Computed values

With RPBE, we obtain for Pd diffusion in bulk fcc Cu (remark: the same calculation in r2SCAN missed its lab check) an activation energy including any defect formation of 1.82 eV.
With PBEsol, we obtain for Nb diffusion along the Σ11 (113)[1-10] symmetric tilt grain boundary in fcc Rh (remark: the same calculation in r2SCAN missed its lab check) an activation energy including any defect formation (along [1-10]) of 2.55 eV, an activation energy including any defect formation (along [33-2]) of 3.58 eV, an activation energy in the easiest direction minus the bulk's of -1.48 eV and an activation energy in the easiest direction minus the bulk's, plus the segregation energy of -1.54 eV.
With PBEsol, we obtain for manganese diffusion along the (10-12)[1-210] symmetric tilt grain boundary in hexagonal close-packed ruthenium (remark: the same calculation in r2SCAN missed its lab check) an activation energy including any defect formation (along [1-210]) of 3.82 eV and an activation energy including any defect formation (along [10-1-1]) of 4.62 eV.